{"compound": "OH-terminated α-cristobalite SiO2(101) with 4.9 OH nm⁻² as single silanols", "system": "reaction O-H* + InCl3 → O-InCl2* + HCl (first ligand exchange), 1.63 nm² cell", "method": "r2SCAN+rVV10", "remark": "charges from the smooth valence density", "Bader charge of the reacting O atom at the transition state [e]": -1.45, "Bader charge of the reacting H atom at the transition state [e]": 0.45, "Bader charge of the reacting In atom at the transition state [e]": 1.79, "Bader charge of the reacting Cl atom at the transition state [e]": -0.50}
{"compound": "amorphous Al2O3 film surface with an areal OH density of 7.2/nm²", "system": "reaction O-[C3H9Si]* + MoF6 → O-MoF5* + [C3H9Si]F at a full inhibitor layer of (dimethylamino)trimethylsilane (bound by SiMe3(NMe2) + H* → SiC3H9* + C2H7N; 2.7 per nm²), less one molecule per cell,, 1.11 nm² cell", "method": "r2SCAN+rVV10", "remark": "an unconfirmed saddle; one patch of a glass that a learned potential made; the slab has a lower form", "Bader charge of the reacting O atom at the transition state [e]": -1.35, "Bader charge of the reacting Si atom at the transition state [e]": 3.00, "Bader charge of the reacting Mo atom at the transition state [e]": 3.15, "Bader charge of the reacting F atom at the transition state [e]": -0.71}